Simulation summary

Y2WIr3 (21-31) surface (space group R-3m)
functional: DFT-r2SCAN
surface formation energy: 2.25 J/m2